DFT results

Q: What does LAK with a full core hole on r2SCAN geometries give for an O atom (of a hydroxyl; neighbours Zn at 1.98 Å (which has 4 O), Zn at 2.02 Å (4 O), Zn at 2.03 Å (4 O); H at 1.008 Å; 1.01 Å from the defect) at interstitial H (charge +1; as a hydroxyl; nearest metals Zn at 2.4 Å, Zn at 2.5 Å, Zn at 2.5 Å, Zn at 2.6 Å and Zn at 2.6 Å) in amorphous gallium-zinc oxide (1:5 Ga:Zn) (1 eV broadening, energy scale calibrated to ZnO's measured peak) (remark: such values missed their lab check; a learned potential made the glass)?
A: The onset of the O K-edge absorption (where the cross-section reaches 0.25 Mb) is 533.53 eV, the centroid of the O K-edge absorption (over 528 to 548 eV) is 539.74 eV, the peak energy of the O K-edge absorption (1st of 2 peaks) is 536.3 eV and the peak energy of the O K-edge absorption (2nd of 2 peaks) is 539.3 eV.

Q: What does r2SCAN+rVV10//rev-vdW-DF2 give for a SiH₃Cl adsorbate on Si-terminated TaSi₂(101̄2) bearing 7.9 Br atoms nm⁻² (1.53 nm² cell) (remark: the same calculation in rev-vdW-DF2 missed its lab check on clean surfaces; the surface itself rearranges; an adsorbed state may be short-lived; it may split as it lands; the layer has a lower arrangement that the search missed; may include a further rebuilding of the surface; it binds differently on the clean surface)?
A: The change in adsorption energy from the clean surface (positive if weaker) is 0.76 eV.

Q: What does hybrid DFT (HSE06) give for O_i near the a-HfO₂/a-InGaZnO₄ interface (3.2 Å into the amorphous HfO2 from interface 2, bonded to 1 Hf + 1 O at charge +2, bonded to 1 Ga + 2 In + 1 Zn at charge -2) (remark: one site in one model; the defect moves or rebonds away from this site; not converged with the cell's size; its depth differs with its charge; this method missed its lab check; includes rebonding)?
A: The mass-weighted displacement ΔQ between the charge states (0/-2) is 29.2 amu^½ Å.

Task: estimate the B3LYP-D4/C-PCM with no outer waters result for [Te(H₂PO₄)(OH)₃] dissolved in water (seesaw, singlet, ligand bound by 1 phosphoryl O, protonated at phosphoryl O ×2; ligand, in any protonation state: phosphate).
Answer: O-H bond length of the most positive H 0.976 Å, zero-point energy 209.4 kJ/mol and coordination number of Te 4

Q: What does HSE06 on r2SCAN geometries give for a Ga atom (bonded to 4 O; 3.07 Å from the defect) at an O vacancy holding one H (charge +1; as H on metal; the missing O was bonded to 3 Ga; nearest metals Ga at 1.9 Å, Ga at 2.1 Å, Ga at 2.4 Å, Ga at 3.4 Å and Ga at 3.6 Å) in amorphous In-Ga oxide (In:Ga = 1:5) (remark: such values missed their lab check; a learned potential made the glass; includes a lasting rearrangement of the glass; the sign means little, as η is near 1)?
A: The quadrupole coupling C_Q of ⁷¹Ga is 11.7 MHz.

Q: What does DFT (r2SCAN) give for an O atom (bonded to 1 In and 2 Zn; 1.67 Å from the defect) at interstitial H (charge +1; as a hydroxyl; nearest metals Zn at 2.5 Å, Ga at 2.5 Å, Zn at 2.5 Å, In at 2.7 Å and In at 2.7 Å) in amorphous InGaZnO_x (In/Ga/Zn molar ratio 2/1/2) (remark: such values missed their lab check; a learned potential made the glass; includes a lasting rearrangement of the glass)?
A: The quadrupole coupling C_Q of ¹⁷O is -2.54 MHz and the field-gradient asymmetry η is 0.75.

Q: What does HSE06 on r2SCAN geometries give for a Ga atom (bonded to 4 O at 1.81 to 1.89 Å) in amorphous In-Ga-Zn oxide (In:Ga:Zn = 1:3:6) (defect-free, quenched sample 6) (remark: such values missed their lab check; a learned potential made the glass)?
A: The quadrupole coupling C_Q of ⁷¹Ga is 18.4 MHz.

Q: What does DFT (r2SCAN) give for a-La₂O₃/a-HfO₂ interface with a nearby oxygen vacancy (1.5 Å into the amorphous La2O3 from interface 2, at a site bonded to 1 Hf + 2 La) (remark: one site in one model; shallow levels aren't counted; a lower structure may be missing)?
A: The stable charge with the Fermi level at the VBM of amorphous La2O3 is 2 e and the stable charge with the Fermi level at the CBM of amorphous La2O3 is 0.00 e.

Q: What does rev-vdW-DF2 give for the reaction SiH3N(CH3)2* → SiH2N(CH3)2* + H* on Co/Si-terminated CoSi(100) precovered with 8.5 Cl per nm² (1.17 nm² cell) (remark: this method missed its lab check on clean surfaces' barriers; the surface itself rearranges; the layer rearranges into a higher form than its reference, and a lower one may exist; it binds differently on the clean surface)?
A: The energy of the transition state less that on the clean surface, both relative to the gas is 2.26 eV.

Task: estimate the DD-r2SCAN result for N on C's site next to S on C's site in 4H-SiC (space group P63mc) (in its lowest form at each charge) (remark: not checked against measurements).
Answer: relaxation volume (charge 0) 9.7 Å³, slope of the formation energy with tensile biaxial strain in the (001) plane (charge 0) -316 meV/%, slope of the formation energy with tensile strain under uniaxial stress along [100] (charge 0, minimum over orientations) -151 meV/% and slope of the formation energy with tensile strain under uniaxial stress along [100] (charge 0, maximum over orientations) -77 meV/%

Task: estimate the HSE06 on r2SCAN geometries result for interstitially incorporated Ir in amorphous Sc₂O₃ (charge +3, Fermi level at mid-gap, mean over cells' lowest sites) (remark: not checked against measurements; a learned potential made the glass).
Answer: solution energy (against a free Ir atom) -3.36 eV

Q: What does BEEF-vdW on rev-vdW-DF2 geometries give for an ordered monolayer of the carboxylic acid C13H26O2 (R-COOH → RCOO* + ½ H2, R = dodecyl) on pristine Cu(110) (5.58 molecules per nm², 1 per cell) (remark: not checked against measurements)?
A: The work function of the uncoated surface is 4.65 eV.